Calculated properties

crystal; space group; theory; remark; result
Sm-type Ho; -; DFT-r2SCAN; -; "hyperbolic bandwidth 0.06 eV; average interband dielectric loss factor ε″ over the 800–2500 nm band 31"
YMn₇O₁₂; Im3̄; r²SCAN+U; -; "zz component of the Y electric-field-gradient tensor in its principal axis system 0.00 ×10²¹ V/m²; zz component of the O electric-field-gradient tensor in its principal axis system -6.26 ×10²¹ V/m²; quadrupole asymmetry parameter for oxygen 0.47; O quadrupolar coupling constant C_Q (absolute value) 3.88 MHz; O NQR frequency ν_NQR (highest line) 1.12 MHz"
Mg₃Ni₂₀B₆; Fm3̄m; DFT-r2SCAN; -; "λ at the reflectance dip 400 nm; reflectance at the local minimum of the reflection spectrum 45 %"
SmPdSn; Pnma; DFT-r2SCAN; 4f levels left out; theoretical SOC-corrected band gap 0.00 eV
Cs₂AgLuCl₆; Fm3̄m; r²SCAN+rVV10; -; "zz component of the Cs electric-field-gradient tensor in its principal axis system 0.00 ×10²¹ V/m²; zz component of the Ag electric-field-gradient tensor in its principal axis system 0.00 ×10²¹ V/m²; zz component of the Lu electric-field-gradient tensor in its principal axis system 0.00 ×10²¹ V/m²; zz component of the Cl electric-field-gradient tensor in its principal axis system 6.45 ×10²¹ V/m²; quadrupole asymmetry parameter for chlorine 0.00; Cl quadrupolar coupling constant C_Q (absolute value) 12.7 MHz"
Pb2GeS4; P21/c; r²SCAN+rVV10; -; "Pb 6s orbital occupancy per atom 1.9; centroid of the occupied Pb 6s PDOS (E_VBM = 0) -6.70 eV; Pb 6p orbital occupancy per atom 1.5; Ge 4s orbital occupancy per atom 1.2; centroid of the occupied Ge 4s PDOS (E_VBM = 0) -9.99 eV; Ge 4p orbital occupancy per atom 2.2"
Pd₆Zn₅Al; Immm; DFT-r2SCAN; -; "R(450 nm) 45 %; R(550 nm) 55 %; R(633 nm) 64 %; R(650 nm) 66 %"
AgSn₂Se₄; Fd3̄m; r²SCAN+rVV10; -; ΔH_f -0.34 eV/atom
Cs₂Hg₃Sn₂S₈; P1̄; r²SCAN+rVV10; -; "electron effective mass at 7° from the b axis 0.23 m_e; electron effective mass along a direction 29° from [111] 0.37 m_e; electron effective mass along a direction 4° from [101̄] 0.53 m_e"
BaRu₂Si₂; I4/mmm; DFT-r2SCAN; -; "average Bader volume of Ba 25.8 Å^3; average Bader volume of Ru 21.2 Å^3; average Bader volume of Si 17.6 Å^3"
C₁₀H₁₆Cl₂N₂O₄; P2₁/c; r²SCAN+rVV10; -; "C 2p orbital occupancy per atom 2.6; centroid of the occupied C 2p PDOS (E_VBM = 0) -5.82 eV; H 1s orbital occupancy per atom 0.5; centroid of the occupied H 1s PDOS (E_VBM = 0) -5.71 eV; O 2p orbital occupancy per atom 4.6; centroid of the occupied O 2p PDOS (E_VBM = 0) -3.77 eV"
Sr₃CaSn₄O₁₂; Pm; r²SCAN shifted to the HSE06 gap; -; "absorption threshold for vertical transitions at α = 1 μm⁻¹ 4.12 eV; theoretical absorption onset relative to the band gap 0.44 eV; absorption threshold for vertical transitions at α = 10 μm⁻¹ 4.56 eV; α_direct at λ = 589 nm 0.00 per μm; limiting efficiency of a 0.5-micrometre-thick solar cell based on the direct absorption spectrum 0.0 %"
KPbRhO4; Imma; DFT-r2SCAN; -; "zz component of the Rh electric-field-gradient tensor in its principal axis system -2.30 ×10²¹ V/m²; quadrupole asymmetry parameter for rhodium 0.45"
Sc2SbTe; R3m; r²SCAN+rVV10; -; "interband imaginary permittivity ε″ at 0.5 eV 0.54; interband imaginary permittivity ε″ at 0.75 eV 8.9; interband imaginary permittivity ε″ at 1 eV 20; interband imaginary permittivity ε″ at 1.25 eV 12; interband imaginary permittivity ε″ at 1.5 eV 9.2; interband imaginary permittivity ε″ at 2 eV 11"
Rb₃Mn₂Cl₄F₃; Imm2; r²SCAN+U; -; "electron effective mass along c 0.39 m_e; electron effective mass along the b axis 0.48 m_e; effective mass of electrons along the crystallographic a axis 0.53 m_e"
AlCrSe3; P21/m; r²SCAN+rVV10 shifted to the HSE06 gap; -; "refractive index extrapolated to infinite wavelength 2.74; high-frequency dielectric constant 7.49; n at 589 nm 3.26; Δn(λ → ∞) 0.151; birefringence (λ = 589 nm) 0.371; absorption threshold for vertical transitions at α = 1 μm⁻¹ 2.07 eV"
C3H7NO2; P212121; r²SCAN+rVV10 shifted to the HSE06 gap; -; "refractive index for 589 nm light polarised parallel to the a-axis 1.52; refractive index n_b at 589 nm 1.64; index of refraction for c-polarized light (589 nm) 1.55"
Li₂PdIn; F4̄3m; DFT-r2SCAN; -; "Pd 4d orbital occupancy per atom 9.5; centre of gravity of the occupied Pd 4d states with respect to the Fermi energy -2.96 eV; In 5s orbital occupancy per atom 1.3; centre of gravity of the occupied In 5s states with respect to the Fermi energy -5.76 eV; In 5p orbital occupancy per atom 2.5; centre of gravity of the occupied In 5p states with respect to the Fermi energy -2.20 eV"
AuF; Pnma; r²SCAN+rVV10; -; "ratio of bulk modulus to shear modulus 2.41; longitudinal sound velocity 2.50 km s⁻¹; shear-wave speed c_s 1.29 km s⁻¹; Debye sound velocity v_D 1.45 km s⁻¹; Debye temperature θ_D 176 K; glass limit of κ_lat 0.47 W/mK"
Ti4NbCo3; Pmmm; DFT-r2SCAN; -; theoretical energy gap 0.00 eV
CuH₃IO₆·H₂O; P2₁2₁2₁; r²SCAN+rVV10; -; "rigidity modulus 28.3 GPa; Young's modulus (Y) 71.6 GPa; Poisson's ratio 0.26; density ρ 4.01 g/cm³; B 43.8 GPa; A^U 1.0"
Rb₃CuGe₄; Pmmn; DFT-r2SCAN; -; "average Bader volume of Rb 31.4 Å^3; average Bader volume of Cu 20.4 Å^3; average Bader volume of Ge 35.4 Å^3"
Ba₄PdRe₂O₁₂; C2/m; DFT-r2SCAN; -; "average Bader volume of Ba 22.2 Å^3; average Bader volume of Pd 15.1 Å^3; average Bader volume of Re 8.6 Å^3; average Bader volume of O 12.8 Å^3"
CaHfWO6; P-31c; DFT-r2SCAN; -; bulk elastic modulus 111 GPa